First-principles data

Calculations on a silicon interstitial in Si (net spin 1 μB at charge +1 and 0 μB at charge 0, in a metastable form at charge 0) with HISS (remark: one charge is never the lowest (negative U)) yield an offset ΔQ of the potential energy curve minima for charge states +1 and 0 of 3.65 amu^½ Å and a largest atomic displacement between the +1 and 0 charge states of 0.64 Å.

With HSE06 hybrid DFT, we obtain for C_Si associated with H near the interface of SiO2 on 4H-SiC(11-20) (6.8 Å into the 4H-SiC from interface 1) (remark: one site in one model) a total spin magnetisation in charge state -1 of 0.00 Bohr magnetons.